Simulation summary

HSE06 run on Cu2SnSr (space group P63/mmc, No. 194) finished: theoretical band gap E_g = 0.00 eV
rev-vdW-DF2 run on As2PPd8 (space group P-1, No. 2), neutral Pd-site vacancy (11-fold site), 33-atom cell, from the pure elements (remark: doubtful: it includes the strain energy of another functional's geometry) finished: defect formation energy = 0.41 eV